Calculated properties

Compound, Symmetry, Functional, Result
BaCu2Ga5, "Immm, No. 71", r2SCAN meta-GGA, "electrons per atom (filled shells, Ba 5p) 5.9; band centre from the Fermi level (filled shells, Ba 5p) -13.51 eV; electrons per atom (filled shells, Cu 3d) 9.7; band centre from the Fermi level (filled shells, Cu 3d) -3.73 eV; electrons per atom (filled shells, Ga 4s) 1.2; band centre from the Fermi level (filled shells, Ga 4s) -6.16 eV"
Nb2WB2, P4/mbm, r2SCAN meta-GGA, mean Bader basin volume (Nb) 12.2 Å³; mean Bader basin volume (W) 16.1 Å³; mean Bader basin volume (B) 10.4 Å³
CaLaSi4, "I-4m2, No. 119", r2SCAN meta-GGA, bulk modulus 74 GPa
Ca2Cu3Ga4, "Fmmm, No. 69", r2SCAN meta-GGA, formation energy -0.28 eV/atom
NpO8PaSr2, "P2/m, No. 10", HSE06 hybrid DFT, theoretical least direct gap 2.57 eV; theoretical band gap with spin-orbit coupling 2.35 eV; theoretical least direct gap with spin-orbit coupling 2.36 eV
HINa2, "P4/nmm, No. 129", r²SCAN shifted to the HSE06 gap, refractive index at long wavelengths 1.79; electronic permittivity 3.22; refractive index at 589 nm 1.84; birefringence at long wavelengths 0.003; birefringence at 589 nm 0.005; Abbe number 23
AlAu2BaSe4, "I222, No. 23", r²SCAN+rVV10, plasma frequency 2.17 eV; rms Fermi velocity 3.85 ×10⁵ m/s; resistivity times mean free path 43.2 ×10⁻¹⁶ Ω m²; lowest plasma frequency 2.13 eV; highest plasma frequency 2.22 eV; resistivity times mean free path along best axis 38.1 ×10⁻¹⁶ Ω m²
AuSnTe3Y, "Pnma, No. 62", r²SCAN+rVV10, electron density of states mass 1.8 m_e; effective density of conduction states at 300 K 6.2e+19 per cm³; distance to the next conduction band 0.00 eV; hole mass 0.30 m_e; hole density of states mass 0.71 m_e; effective density of valence states at 300 K 1.5e+19 per cm³
CaLaMg17, "R3m, No. 160", r2SCAN meta-GGA, resistivity times mean free path along worst axis 26.1 ×10⁻¹⁶ Ω m²
FRhSe, "P3m1, No. 156", r²SCAN+rVV10, elastic constant (C11) 170 GPa; elastic constant (C12) 56.8 GPa; elastic constant (C13) 33.0 GPa; elastic constant (C33) 50.5 GPa; elastic constant (C44) 22.7 GPa; elastic constant (C14) -14.6 GPa
AgClSSr, "R-3m, No. 166", HSE06 hybrid DFT, theoretical band gap 2.82 eV
CaO4Sr3, "Cmmm, No. 65", GW (G0W0 from r²SCAN), theoretical least direct gap 5.75 eV; quasiparticle weight at valence top 0.76; quasiparticle weight at conduction bottom 0.84; theoretical band gap with spin-orbit coupling 5.70 eV; theoretical least direct gap with spin-orbit coupling 5.73 eV
Cl6Li2PbSn, "R3, No. 146", r²SCAN+rVV10, energy above hull 31 meV/atom; cohesive energy 3.39 eV/atom; density 3.86 g/cm³; formation energy with spin-orbit coupling -1.590 eV/atom
AsCa2PZn, "Cmc21, No. 36", HSE06 hybrid DFT, theoretical least direct gap 1.78 eV; theoretical band gap with spin-orbit coupling 1.54 eV
HfNTiZr2, "P4/mmm, No. 123", r2SCAN meta-GGA, reflectance (450 nm) 45 %; reflectance (550 nm) 49 %; reflectance (633 nm) 51 %; reflectance (650 nm) 52 %
BaEuCd4, P6/mmm, r2SCAN meta-GGA, mean Bader basin volume (Ba) 32.1 Å³; mean Bader basin volume (Eu) 21.9 Å³; mean Bader basin volume (Cd) 31.7 Å³
CaMnOSe, "Pca21, No. 29", r2SCAN meta-GGA, field gradient Vzz (Ca) -2.19 ×10²¹ V/m²; field gradient's asymmetry (Ca) 0.54; quadrupole coupling size (Ca) 2.16 MHz; highest NQR line (Ca) 0.448 MHz; field gradient Vzz (Mn) 7.42 ×10²¹ V/m²; field gradient's asymmetry (Mn) 0.28
Mo2Pd3Pt, "Pmm2, No. 25", r2SCAN meta-GGA, interband ε2 (3 eV) 32; interband ε2 (5 eV) 6.8
Ho2Li3S6Sm, "C2/m, No. 12", r²SCAN shifted to the HSE06 gap, refractive index at long wavelengths 2.33; electronic permittivity 5.43; refractive index at 589 nm 2.45; birefringence at long wavelengths 0.099; birefringence at 589 nm 0.120; Abbe number 15
B2C2Lu, "P4/mbm, No. 127", r2SCAN meta-GGA, resistivity times mean free path along worst axis 15.9 ×10⁻¹⁶ Ω m²
Al9Pd2Y, "I41/amd, No. 141", r2SCAN meta-GGA, "electrons per atom (filled shells, Y 4d) 2.1; band centre from the Fermi level (filled shells, Y 4d) -2.56 eV; electrons per atom (filled shells, Pd 4d) 9.3; band centre from the Fermi level (filled shells, Pd 4d) -4.83 eV; electrons per atom (filled shells, Al 3p) 2.2; band centre from the Fermi level (filled shells, Al 3p) -4.41 eV"
V3W, "Fm-3m, No. 225", r2SCAN meta-GGA, bulk modulus 189 GPa
C2Ga2Nb3Ta, "P3m1, No. 156", r2SCAN meta-GGA, states at Fermi level with spin-orbit coupling 0.42 per eV per atom
C3H6Br2Cu2N6, "P21/m, No. 11", r²SCAN+rVV10, volume 11.7 Å³/atom
IrPt4Rh5, "P4/mmm, No. 123", r2SCAN meta-GGA, interband ε2 (3 eV) 14; interband ε2 (5 eV) 4.1
C4Fe3O12Pb, "C2, No. 5", r²SCAN+U, hole mass (at 18° from a) 17 m_e; hole mass (at 18° from the normal to the ab plane) 33 m_e
C3H4N4O, "P21/c, No. 14", r²SCAN+rVV10, mean electron effective mass 1.50 m_e
AgCoSc2Sn2, "P3m1, No. 156", r2SCAN meta-GGA, elastic constant (C11) 155 GPa; elastic constant (C12) 80.9 GPa; elastic constant (C13) 45.9 GPa; elastic constant (C33) 108 GPa; elastic constant (C44) 54.6 GPa; elastic constant (C14) 10.1 GPa
CoSe2Ta, "P21/c, No. 14", r²SCAN+rVV10, field gradient Vzz (Co) 8.11 ×10²¹ V/m²; field gradient's asymmetry (Co) 0.58; quadrupole coupling size (Co) 82.4 MHz; highest NQR line (Co) 17.0 MHz; field gradient Vzz (Ta) 28.3 ×10²¹ V/m²; field gradient's asymmetry (Ta) 0.61
CuH3O7STb, "Pnma, No. 62", r2SCAN meta-GGA, electron density of states mass 12 m_e; effective density of conduction states at 300 K 1.1e+21 per cm³; distance to the next conduction band of its spin 0.00 eV; distance to the conduction bottom of the other spin 2.64 eV; hole mass 3.4 m_e; hole density of states mass 3.5 m_e
I4KRb3, "P2/c, No. 13", r²SCAN+rVV10, theoretical least direct gap 4.45 eV; theoretical band gap with spin-orbit coupling 4.14 eV
C6H5FN2O2, "P21/c, No. 14", r2SCAN meta-GGA, r2SCAN gap without the coupling 2.70 eV